When a Ga atom (bonded to 4 O; 2.38 Å from the defect) at interstitial H (charge -1; as a hydroxyl; nearest metals Ga at 2.4 Å, Zn at 2.7 Å, In at 2.7 Å, Ga at 2.9 Å and Ga at 3.0 Å) in am-InGaZnO₄ is calculated with r2SCAN (remark: such values missed their lab check; a learned potential made the glass; metals trap two of the electrons, and in HSE06 such forms are almost never as stable as charge +1; includes a lasting rearrangement of the glass), the ⁷¹Ga quadrupolar coupling constant C_Q is 19.5 MHz and the electric-field-gradient (EFG) asymmetry η is 0.50.